DFT results

LAK with a full core hole on r2SCAN geometries gives an O atom (neighbours In at 2.08 Å (which has 5 O), In at 2.09 Å (5 O), In at 2.19 Å (5 O), In at 2.39 Å (6 O)) in a-InGaZnO (In:Ga:Zn = 10:1:1) (defect-free, quenched sample 5, 1 eV broadening, energy scale calibrated to ZnO's measured peak) (remark: such values missed their lab check; a learned potential made the glass) an E_onset (O K-edge, σ = 0.25 Mb) of 531.70 eV, an O K-edge absorption centroid position in the 528–548 eV window of 538.25 eV, an O K-edge XAS peak position (1st of 3 peaks) of 533.4 eV, a photon energy of O K-edge absorption peak 2 of 3 of 537.7 eV and an O K-edge XAS peak energy E_peak (3rd of 3) of 547.4 eV.
r2SCAN with half a core hole gives an O atom (of a hydroxyl; neighbours Zn at 1.90 Å (which has 4 O), Zn at 2.03 Å (4 O), In at 2.35 Å (5 O); H at 1.002 Å; 1.0 Å from the defect) at interstitial H (charge +1; as a hydroxyl; nearest metals Zn at 2.5 Å, Zn at 2.5 Å, In at 2.7 Å, In at 3.0 Å and In at 3.0 Å) in amorphous indium zinc oxide with an atomic In:Zn ratio of 1:1 (1 eV broadening, energy scale calibrated to ZnO's measured peak) (remark: such values missed their lab check; a learned potential made the glass) an E_onset (O K-edge, σ = 0.25 Mb) of 533.66 eV, an O K-edge absorption centroid position in the 528–548 eV window of 540.20 eV, an O K-edge XAS peak position (1st of 3 peaks) of 535.7 eV, a photon energy of O K-edge absorption peak 2 of 3 of 539.0 eV and an O K-edge XAS peak energy E_peak (3rd of 3) of 540.7 eV.
r2SCAN with half a core hole gives an O atom (neighbours Ga at 1.83 Å (which has 4 O), Ga at 1.84 Å (5 O), Ga at 2.02 Å (5 O)) in amorphous indium gallium oxide with an atomic In:Ga ratio of 1:5 (defect-free, quenched sample 4, 1 eV broadening, energy scale calibrated to ZnO's measured peak) (remark: such values missed their lab check; a learned potential made the glass) an E_onset (O K-edge, σ = 0.25 Mb) of 532.40 eV, an O K-edge absorption centroid position in the 528–548 eV window of 539.50 eV, an O K-edge XAS peak position (1st of 3 peaks) of 534.0 eV, a photon energy of O K-edge absorption peak 2 of 3 of 540.3 eV and an O K-edge XAS peak energy E_peak (3rd of 3) of 544.5 eV.
LAK with a full core hole on r2SCAN geometries predicts that an O atom (neighbours Zn at 1.89 Å (which has 4 O), Zn at 1.95 Å (4 O), Zn at 1.97 Å (4 O), Zn at 2.07 Å (4 O); 3.86 Å from the defect) at an O vacancy (charge 0; the missing O was bonded to 2 In and 2 Zn; nearest metals In at 1.5 Å, Zn at 2.0 Å, In at 2.5 Å, Zn at 2.5 Å and Zn at 3.3 Å) in amorphous indium zinc oxide with an atomic In:Zn ratio of 1:5 (1 eV broadening, energy scale calibrated to ZnO's measured peak) (remark: such values missed their lab check; a learned potential made the glass; includes a lasting rearrangement of the glass) has an E_onset (O K-edge, σ = 0.25 Mb) of 531.96 eV, an O K-edge absorption centroid position in the 528–548 eV window of 538.56 eV, an O K-edge XAS peak position (1st of 2 peaks) of 535.8 eV and a photon energy of O K-edge absorption peak 2 of 2 of 541.9 eV.